cadmium orthoborate (Cd3(BO3)2) [P-1] was studied in r2SCAN, where its minimum boron–oxygen bond distance d_min equals 1.36 angstrom and its minimum cadmium–oxygen bond distance d_min equals 2.16 angstrom.